Calculated properties

## amorphous InGaZnO4 with a low mass density of 5.53 g cm⁻³, Zn atom (neighbours O at 1.98, 2.05, 2.08 and 2.09 Å; H at 1.75 Å; nearest metal Ga at 3.03 Å; 1.75 Å from the defect) at interstitial H (charge -1; as H on metal; nearest metals Zn at 1.8 Å, In at 1.9 Å, Ga at 2.6 Å, Zn at 2.7 Å and Ga at 3.4 Å)
HSE06 on r²SCAN geometries results
remark: such values missed their lab check; a learned potential made the glass; usually not the lowest form at this charge
C_Q (e²qQ/h) of ⁶⁷Zn: 19.4 MHz
ηQ: 0.43